## oxygen interstitial close to the amorphous HfO2/amorphous In3GaZn2O8 interface, 5.8 Å into the amorphous In3GaZn2O8 from interface 2, bonded to 1 O at charge +2, bonded to 1 Ga + 2 In + 1 Zn at charge -2
TASK results
remark: one site in one model; a metastable level in HSE06; the glass itself may hold the carrier; the defect moves or rebonds away from this site; the same calculation in HSE06 missed its lab check
E(0/-1) − EV, with EV of amorphous In3GaZn2O8: 0.87 eV